{"compound": "hexagonal Pd2HfSb", "space_group": "P6_3/mmc", "method": "r2SCAN meta-GGA", "imaginary part of the dielectric constant due to interband transitions at 0.5 eV": 13, "imaginary part of the dielectric constant due to interband transitions at 0.75 eV": 21, "imaginary part of the dielectric constant due to interband transitions at 1 eV": 28, "imaginary part of the dielectric constant due to interband transitions at 1.25 eV": 17, "imaginary part of the dielectric constant due to interband transitions at 1.5 eV": 14, "imaginary part of the dielectric constant due to interband transitions at 2 eV": 19}
{"compound": "orthorhombic Ca5Pd6Sn", "space_group": "Immm", "method": "r2SCAN meta-GGA", "imaginary part of the dielectric constant due to interband transitions at 0.5 eV": 97, "imaginary part of the dielectric constant due to interband transitions at 0.75 eV": 56, "imaginary part of the dielectric constant due to interband transitions at 1 eV": 34, "imaginary part of the dielectric constant due to interband transitions at 1.25 eV": 24, "imaginary part of the dielectric constant due to interband transitions at 1.5 eV": 14, "imaginary part of the dielectric constant due to interband transitions at 2 eV": 8.5}
{"compound": "Zr4Rh3Pt", "space_group": "Pm", "method": "r2SCAN meta-GGA", "imaginary part of the dielectric constant due to interband transitions at 0.5 eV": 65, "imaginary part of the dielectric constant due to interband transitions at 0.75 eV": 46, "imaginary part of the dielectric constant due to interband transitions at 1 eV": 33, "imaginary part of the dielectric constant due to interband transitions at 1.25 eV": 25, "imaginary part of the dielectric constant due to interband transitions at 1.5 eV": 23, "imaginary part of the dielectric constant due to interband transitions at 2 eV": 21}
{"compound": "tetragonal LaNiPN", "space_group": "P4/nmm", "method": "r2SCAN meta-GGA", "imaginary part of the dielectric constant due to interband transitions at 3 eV": 9.2, "imaginary part of the dielectric constant due to interband transitions at 5 eV": 6.6}
{"compound": "cubic Y6Ag16Al7", "space_group": "Fm-3m", "method": "r2SCAN meta-GGA", "imaginary part of the dielectric constant due to interband transitions at 0.5 eV": 135, "imaginary part of the dielectric constant due to interband transitions at 0.75 eV": 70, "imaginary part of the dielectric constant due to interband transitions at 1 eV": 45, "imaginary part of the dielectric constant due to interband transitions at 1.25 eV": 36, "imaginary part of the dielectric constant due to interband transitions at 1.5 eV": 21, "imaginary part of the dielectric constant due to interband transitions at 2 eV": 12}
{"compound": "tetragonal ZrNbAl", "space_group": "I4/mmm", "method": "r2SCAN meta-GGA", "imaginary part of the dielectric constant due to interband transitions at 0.5 eV": 48, "imaginary part of the dielectric constant due to interband transitions at 0.75 eV": 37, "imaginary part of the dielectric constant due to interband transitions at 1 eV": 33, "imaginary part of the dielectric constant due to interband transitions at 1.25 eV": 27, "imaginary part of the dielectric constant due to interband transitions at 1.5 eV": 23, "imaginary part of the dielectric constant due to interband transitions at 2 eV": 17}
{"compound": "tetragonal Sn5Te4S", "space_group": "I4/mmm", "method": "r2SCAN+rVV10", "imaginary part of the dielectric constant due to interband transitions at 0.5 eV": 18, "imaginary part of the dielectric constant due to interband transitions at 0.75 eV": 24, "imaginary part of the dielectric constant due to interband transitions at 1 eV": 39, "imaginary part of the dielectric constant due to interband transitions at 1.25 eV": 53, "imaginary part of the dielectric constant due to interband transitions at 1.5 eV": 61, "imaginary part of the dielectric constant due to interband transitions at 2 eV": 47}
{"compound": "tetragonal BiOTeSe2", "space_group": "P4/nmm", "method": "r2SCAN meta-GGA", "imaginary part of the dielectric constant due to interband transitions at 3 eV": 9.4, "imaginary part of the dielectric constant due to interband transitions at 5 eV": 7.5}
{"compound": "hexagonal YNi3ZnB", "space_group": "P6/mmm", "method": "r2SCAN meta-GGA", "imaginary part of the dielectric constant due to interband transitions at 0.5 eV": 51, "imaginary part of the dielectric constant due to interband transitions at 0.75 eV": 60, "imaginary part of the dielectric constant due to interband transitions at 1 eV": 33, "imaginary part of the dielectric constant due to interband transitions at 1.25 eV": 31, "imaginary part of the dielectric constant due to interband transitions at 1.5 eV": 22, "imaginary part of the dielectric constant due to interband transitions at 2 eV": 14}
{"compound": "tetragonal LaAuZn2In", "space_group": "I-4m2", "method": "r2SCAN meta-GGA", "imaginary part of the dielectric constant due to interband transitions at 0.5 eV": 72, "imaginary part of the dielectric constant due to interband transitions at 0.75 eV": 53, "imaginary part of the dielectric constant due to interband transitions at 1 eV": 26, "imaginary part of the dielectric constant due to interband transitions at 1.25 eV": 17, "imaginary part of the dielectric constant due to interband transitions at 1.5 eV": 14, "imaginary part of the dielectric constant due to interband transitions at 2 eV": 16}
{"compound": "tetragonal Ba2AgGa3Ge4", "space_group": "P-4m2", "method": "r2SCAN meta-GGA", "imaginary part of the dielectric constant due to interband transitions at 0.5 eV": 46, "imaginary part of the dielectric constant due to interband transitions at 0.75 eV": 33, "imaginary part of the dielectric constant due to interband transitions at 1 eV": 17, "imaginary part of the dielectric constant due to interband transitions at 1.25 eV": 14, "imaginary part of the dielectric constant due to interband transitions at 1.5 eV": 18, "imaginary part of the dielectric constant due to interband transitions at 2 eV": 23}
{"compound": "monoclinic Ca2Cu3Si2", "space_group": "C2/m", "method": "r2SCAN meta-GGA", "imaginary part of the dielectric constant due to interband transitions at 0.5 eV": 28, "imaginary part of the dielectric constant due to interband transitions at 0.75 eV": 37, "imaginary part of the dielectric constant due to interband transitions at 1 eV": 26, "imaginary part of the dielectric constant due to interband transitions at 1.25 eV": 20, "imaginary part of the dielectric constant due to interband transitions at 1.5 eV": 21, "imaginary part of the dielectric constant due to interband transitions at 2 eV": 14}